First-principles data

Crystal  System  Theory  Remark  Longitudinal sound velocity v33^D [km s⁻¹]
wurtzite ZnO doped with 25% Cd on the cation sites  (0001) layer biaxially strained by +3%, one Zn36Cd12O48 quasirandom cell, no configurational averaging  DFT (PBEsol)  not checked against measurements; the gap is narrow, which makes responses unsure  5.17
wurtzite GaN with Zn on 8.33% of the cation sites and Ge on 8.33% of the cation sites  stress-free, one quasi-random Ga40Zn4Ge4N48 cell  DFT-LDA  not checked against measurements  7.99
wurtzite Al0.75Sc0.25N with substitutional Hf (8.33% of cations) and substitutional C (8.33% of anions)  σ = 0, single SQS configuration, Al32Sc12Hf4C4N44  r2SCAN meta-GGA  -  8.16
Si-doped wurtzite Al0.75Sc0.25N with Si on 6.25% of cation sites and charge-compensating vacancies on 2.08% of cation sites  (0001) layer biaxially strained by +2%, one Al32Sc12Si3N48 quasirandom cell, no configurational averaging  DFT-LDA  not checked against measurements  8.58
wurtzite Al0.75Sc0.25N with Mg on 6.25% of the cation sites and compensating vacancies on 2.08% of the N sites  σ = 0, single SQS configuration, Al33Sc12Mg3N47  DFT (PBEsol)  -  8.71
wurtzite Al0.67Sc0.33N with La on 16.7% of the cation sites  (0001) film at -1% biaxial strain, one quasi-random Al24Sc16La8N48 cell  r²SCAN+rVV10  not checked against measurements  7.44
wurtzite GaN doped with 45.8% Sc on the cation sites  σ = 0, single SQS configuration, Ga26Sc22N48  DFT (PBEsol)  not checked against measurements  6.59
Li/Hf co-substituted wurtzite AlN with cation-site fractions of 2.08% Li and 4.17% Hf  σ = 0, single SQS configuration, Al45Hf2LiN48  DFT (PBEsol)  -  9.73
wurtzite GaN with Sc on 41.7% of the cation sites, with the dopants confined to every second basal plane  stress-free, Ga28Sc20N48 cell  DFT-LDA  not checked against measurements  7.08
wurtzite AlN with Ca on 16.7% of the cation sites and Zr on 16.7% of the cation sites  (0001) film at -1% biaxial strain, one quasi-random Al32Ca8Zr8N48 cell  r2SCAN meta-GGA  not checked against measurements  8.36
wurtzite GaN doped with 33.3% In on the cation sites  (0001) layer biaxially strained by 0%, one Ga32In16N48 quasirandom cell, no configurational averaging  r²SCAN+rVV10  not checked against measurements  7.19
wurtzite Al0.75Sc0.25N with Hf on 6.25% of the cation sites and compensating vacancies on 2.08% of the cation sites  (0001) film at 0% biaxial strain, one quasi-random Al32Sc12Hf3N48 cell  r²SCAN+rVV10  not checked against measurements  8.34
Sr/Hf co-substituted wurtzite GaN with cation-site fractions of 25% Sr and 25% Hf  σ = 0, single SQS configuration, Ga24Sr12Hf12N48  r²SCAN+rVV10  not checked against measurements  4.86
Be/Sn co-substituted wurtzite AlN with cation-site fractions of 4.17% Be and 4.17% Sn  σ = 0, single SQS configuration, Al44Be2Sn2N48  DFT-LDA  -  10.52
Ca/Hf co-substituted wurtzite GaN with cation-site fractions of 8.33% Ca and 8.33% Hf  (0001) layer biaxially strained by +2%, one Ga40Ca4Hf4N48 quasirandom cell, no configurational averaging  r²SCAN+rVV10  not checked against measurements  6.85
wurtzite GaN with Ca on 16.7% of the cation sites and Ti on 16.7% of the cation sites  (0001) film at -2% biaxial strain, one quasi-random Ga32Ca8Ti8N48 cell  DFT-LDA  not checked against measurements  7.34
wurtzite AlN doped with 33.3% In on the cation sites  (0001) layer biaxially strained by +1%, one Al32In16N48 quasirandom cell, no configurational averaging  r2SCAN meta-GGA  not checked against measurements  8.28
wurtzite GaN with Er on 4.17% of the cation sites  stress-free, one quasi-random Ga46Er2N48 cell  r²SCAN+rVV10  not checked against measurements  7.74
wurtzite AlN with Sc on 27.1% of the cation sites  (0001) film at 0% biaxial strain, one quasi-random Al35Sc13N48 cell  r²SCAN+rVV10  not checked against measurements  9.26
wurtzite ZnO doped with 50% Mg on the cation sites  σ = 0, single SQS configuration, Zn24Mg24O48  r2SCAN meta-GGA  not checked against measurements  7.08
wurtzite AlN with Ca on 8.33% of the cation sites and Ti on 8.33% of the cation sites  (0001) film at -1% biaxial strain, one quasi-random Al40Ca4Ti4N48 cell  DFT-LDA  not checked against measurements  9.89
wurtzite AlN with substitutional Mg (4.17% of cations) and substitutional O (4.17% of anions)  σ = 0, single SQS configuration, Al46Mg2N46O2  r2SCAN meta-GGA  -  10.98
wurtzite AlN with Ca on 4.17% of the cation sites and V on 2.08% of the cation sites  stress-free, one quasi-random Al45Ca2VN48 cell  r2SCAN meta-GGA  -  10.62
wurtzite Al0.75Sc0.25N with As on 2.08% of the anion sites  stress-free, one quasi-random Al36Sc12N47As cell  DFT-LDA  -  9.04